First-principles data

Compound, Space group, Method, Result
LaIr4B4, P42/n, r2SCAN, "resistivity × MFP, worst axis 54.6 ×10⁻¹⁶ Ω m²"
Sc5Cu2Al4, "Pbam, No. 55", r2SCAN, "resistivity × MFP, worst axis 65.9 ×10⁻¹⁶ Ω m²"
Ba2AgGe3, Fmmm, r2SCAN, "resistivity × MFP, worst axis 210 ×10⁻¹⁶ Ω m²"
Ba6PtN, "P-31m, No. 162", r2SCAN+rVV10, "resistivity × MFP, worst axis 82.1 ×10⁻¹⁶ Ω m²; degree of spin polarization of the current -23 %"
Ca2Pd6Te, C2/m, r2SCAN, "resistivity × MFP, worst axis 23.7 ×10⁻¹⁶ Ω m²"
Ir2In2Ga, "Ibam, No. 72", r2SCAN, "resistivity × MFP, worst axis 33.4 ×10⁻¹⁶ Ω m²"
LaCoAl5, P4/mmm, r2SCAN, "resistivity × MFP, worst axis 56.8 ×10⁻¹⁶ Ω m²"
V5Ru3, Cmmm, r2SCAN, "resistivity × MFP, worst axis 14.3 ×10⁻¹⁶ Ω m²; degree of spin polarization of the current 1 %"
Sc9Sn3N2, "P-3m1, No. 164", r2SCAN, "resistivity × MFP, worst axis 30.0 ×10⁻¹⁶ Ω m²; degree of spin polarization of the current -13 %"
Mg6ZrSn, "Amm2, No. 38", r2SCAN, "resistivity × MFP, worst axis 23.3 ×10⁻¹⁶ Ω m²"
ScHf2Pd2, "P4/mbm, No. 127", r2SCAN, "resistivity × MFP, worst axis 22.6 ×10⁻¹⁶ Ω m²"
Ti4GaSi, "P4/mcc, No. 124", r2SCAN, "resistivity × MFP, worst axis 21.8 ×10⁻¹⁶ Ω m²"
Pd2PtAs, "Cmcm, No. 63", r2SCAN, "resistivity × MFP, worst axis 19.6 ×10⁻¹⁶ Ω m²"
Ti2Pd8Ge, Immm, r2SCAN, "resistivity × MFP, worst axis 60.6 ×10⁻¹⁶ Ω m²"
Zn5GaAl6, "P2/m, No. 10", r2SCAN, "resistivity × MFP, worst axis 7.19 ×10⁻¹⁶ Ω m²"
TmCuAs2, "P4/nmm, No. 129", r2SCAN, "resistivity × MFP, worst axis 267 ×10⁻¹⁶ Ω m²"
Ba2Ga2Sn3, C2/m, r2SCAN, "resistivity × MFP, worst axis 83.5 ×10⁻¹⁶ Ω m²"
CePd2Zn3, "P6/mmm, No. 191", r2SCAN, "resistivity × MFP, worst axis 13.8 ×10⁻¹⁶ Ω m²; degree of spin polarization of the current -23 %"
YMgCo2Ge2, "P-3m1, No. 164", r2SCAN, "resistivity × MFP, worst axis 27.8 ×10⁻¹⁶ Ω m²; degree of spin polarization of the current 49 %"
LaRh4In6, "I-42m, No. 121", r2SCAN, "resistivity × MFP, worst axis 33.9 ×10⁻¹⁶ Ω m²"
Tl2AgF6, "P4_2/mnm, No. 136", r2SCAN, "resistivity × MFP, worst axis 70.6 ×10⁻¹⁶ Ω m²"
Pd8As2P, "C2/m, No. 12", r2SCAN, "resistivity × MFP, worst axis 30.3 ×10⁻¹⁶ Ω m²"
Ba2SrCaPd, "P4/mmm, No. 123", r2SCAN, "resistivity × MFP, worst axis 33.7 ×10⁻¹⁶ Ω m²"
La2Mg4RuCu, "Amm2, No. 38", r2SCAN, "resistivity × MFP, worst axis 28.9 ×10⁻¹⁶ Ω m²"
ZrSb, "P6_3/mmc, No. 194", r2SCAN+rVV10, "resistivity × MFP, worst axis 26.5 ×10⁻¹⁶ Ω m²"
LaMg4Rh, Pmma, r2SCAN, "resistivity × MFP, worst axis 31.5 ×10⁻¹⁶ Ω m²"
Fe3S4, "P-1, No. 2", r2SCAN, "resistivity × MFP, worst axis 136 ×10⁻¹⁶ Ω m²; degree of spin polarization of the current 29 %"
Y4BiSb2Se, "P2/m, No. 10", r2SCAN+rVV10, "resistivity × MFP, worst axis 29.8 ×10⁻¹⁶ Ω m²"
Y8RuGa2, "C2/m, No. 12", r2SCAN, "resistivity × MFP, worst axis 42.5 ×10⁻¹⁶ Ω m²; degree of spin polarization of the current 1 %"
Sr2NiPd3As4, "P-4m2, No. 115", r2SCAN, "resistivity × MFP, worst axis 80.4 ×10⁻¹⁶ Ω m²"
AuZn8Ga2, "C2/m, No. 12", r2SCAN, "resistivity × MFP, worst axis 21.5 ×10⁻¹⁶ Ω m²"
CaCuZn3, "Cmcm, No. 63", r2SCAN, "resistivity × MFP, worst axis 13.0 ×10⁻¹⁶ Ω m²"